DFT results

1. Mo4Zr in I4/m: SG4 density of states N(E) averaged over approximately EF ± 0.2 eV 0.547 states/eV per atom
2. NaAuTe2 in C2/m, (001)-plane biaxial strain: +2%, cell clamped out of plane: SOGGA density of states N(E) averaged over approximately EF ± 0.2 eV 0.188 states/eV per atom, average vF 8.145 10⁵ m/s, total energy per atom referenced to zero strain 5.812 meV atom⁻¹, average of the two in-plane principal stresses (tension taken as positive) 1.503 GPa
3. Sc2Ni2Zn in Immm, 6 GPa: GGA-PBEsol density of states N(E) averaged over approximately EF ± 0.2 eV 0.608 states/eV per atom
4. CrHf2NbN4 in C2/m, at the lattice parameters of CrTi2NbN4: OFR2 density of states N(E) averaged over approximately EF ± 0.2 eV 0.420 states/eV per atom, spin polarisation in the vicinity of the Fermi level 20.98 %, largest local spin magnetic moment μ_spin 1.834 μ_B
5. TaRhAu in I4mm: MVS density of states N(E) averaged over approximately EF ± 0.2 eV 0.539 states/eV per atom, average vF 3.791 10⁵ m/s
6. Pb2HfNbO6 in Fm-3m: LDA density of states N(E) averaged over approximately EF ± 0.2 eV 0.400 states/eV per atom
7. MoNi3 in Pmmn: GGA-PBEsol density of states N(E) averaged over approximately EF ± 0.2 eV 0.797 states/eV per atom
8. Ir5Au in Cmmm, +2% biaxial strain in the (100) plane: LDA density of states N(E) averaged over approximately EF ± 0.2 eV 1.366 states/eV per atom
9. Ti2Te3 in R-3, -3% equibiaxial strain in (10-10): LDA density of states N(E) averaged over approximately EF ± 0.2 eV 0.715 states/eV per atom
10. Cr4WC4N in R-3m: rSCAN density of states N(E) averaged over approximately EF ± 0.2 eV 0.521 states/eV per atom, spin polarisation in the vicinity of the Fermi level 68.69 %, largest local spin magnetic moment μ_spin 2.573 μ_B
11. Ir7Sn in Fm-3m: GGA-PBEsol density of states N(E) averaged over approximately EF ± 0.2 eV 0.801 states/eV per atom, G_VRH 181.8 GPa, E_VRH 462.7 GPa, c11 533.9 GPa, c12 242.1 GPa, c44 210.5 GPa
12. Ca5Pb4Al in P4/mmm: BEEF-vdW density of states N(E) averaged over approximately EF ± 0.2 eV 0.415 states/eV per atom
13. Ni4Cu3In3 in P2/m: GGA-PBEsol density of states N(E) averaged over approximately EF ± 0.2 eV 0.565 states/eV per atom, G_VRH 34.38 GPa, E_VRH 94.65 GPa, polycrystalline Poisson's ratio ν (Hill average) 0.377, polycrystalline longitudinal sound velocity 4.482 km s⁻¹, transverse wave speed cT in a polycrystalline solid 1.995 km s⁻¹
14. MnLa2C2 in I4/mmm: AM05 density of states N(E) averaged over approximately EF ± 0.2 eV 0.714 states/eV per atom, spin polarisation in the vicinity of the Fermi level -26.64 %, largest local spin magnetic moment μ_spin 1.438 μ_B
15. Pt7Al3 in C2/m: GGA-PBEsol density of states N(E) averaged over approximately EF ± 0.2 eV 0.439 states/eV per atom
16. kotulskite (palladium monotelluride), [0001]–[1-100] shear strain: +1.12%: GGA-PBEsol density of states N(E) averaged over approximately EF ± 0.2 eV 0.494 states/eV per atom, average vF 6.045 10⁵ m/s, total energy per atom referenced to zero strain 0.171 meV atom⁻¹, shear stress σs 0.236 GPa
17. SrAg4Zn in P-6m2, +2% equibiaxial strain in (0001): HSE (remark: doubtful) density of states N(E) averaged over approximately EF ± 0.2 eV 0.390 states/eV per atom
18. CrCo3 in Pm-3m: LDA density of states N(E) averaged over approximately EF ± 0.2 eV 1.398 states/eV per atom, average vF 2.130 10⁵ m/s
19. FePtNi3 in Imm2, at the lattice parameters of FeCoNi3: GGA-PBEsol density of states N(E) averaged over approximately EF ± 0.2 eV 1.056 states/eV per atom, spin polarisation in the vicinity of the Fermi level -53.34 %, largest local spin magnetic moment μ_spin 2.573 μ_B
20. Y4SnTe4 in C2/m, -0.75% equibiaxial strain in (100): AM05 density of states N(E) averaged over approximately EF ± 0.2 eV 0.134 states/eV per atom
21. Co4Ni in Immm, (100)-plane biaxial strain: +1.6%, cell clamped out of plane: GGA-PBEsol density of states N(E) averaged over approximately EF ± 0.2 eV 1.140 states/eV per atom, spin polarisation in the vicinity of the Fermi level -73.68 %, largest local spin magnetic moment μ_spin 1.656 μ_B, total energy per atom referenced to zero strain 8.735 meV atom⁻¹, average of the two in-plane principal stresses (tension taken as positive) 8.266 GPa
22. Rh2CoGe in I4/mmm: r²SCAN (remark: doubtful: it relaxed to a cell whose proportions differ from the given one's by over 8%) density of states N(E) averaged over approximately EF ± 0.2 eV 0.358 states/eV per atom, average vF 4.285 10⁵ m/s, spin polarisation in the vicinity of the Fermi level -10.94 %, G_VRH 72.75 GPa, E_VRH 196.6 GPa, c11 321.9 GPa
23. NbCu2 in Immm: GGA-PBEsol (remark: doubtful) density of states N(E) averaged over approximately EF ± 0.2 eV 0.546 states/eV per atom, average vF 3.972 10⁵ m/s
24. Zr5Se4 in I4/m: HISS density of states N(E) averaged over approximately EF ± 0.2 eV 0.523 states/eV per atom